rSCAN predicts that a 2D sheet of BiInSb2Te6 (remark: doubtful: it includes the strain energy of another functional's geometry) has an enthalpy of mixing from the two-dimensional end members BiSbTe3 and InSbTe3 of the same structure type of 4.534 meV/atom.